DFT results

formula  space group  theory  remark  highest Γ-point phonon frequency [1/cm]
CsCaI2Br  Pmmm  DFT-PBEsol  without LO-TO splitting  227
NiCu2Sn  Pmmn  PET-OMat-S (machine-learned potential)  without LO-TO splitting  225